Simulation summary

According to DFT (r2SCAN), La3Ir2(0001) (space group R-3) (terminated by 3 La, with 3 Ir beneath) has a workfunction of 2.7 eV.